We ran GW (G0W0@r²SCAN) on MgGa2S2Se2 (space group P1) and found that its calculated direct gap Eg,dir is 3.795 eV.